First-principles data

Compound	Space group	System	Method	Result
FeAl6	Cmcm	(111) facet	the study of adsorption in HSE06 (starting from r2SCAN's structures)	adsorption energy of Cl by HSE06 -1.71 eV
Mg3Ti2N4	P-3m1	(0001) surface	the study of adsorption in HSE06 (starting from r2SCAN's structures)	adsorption energy of Cl by HSE06 -1.97 eV; adsorption energy of OH by HSE06 -2.03 eV; adsorption energy of Cl less that of OH by HSE06 0.05 eV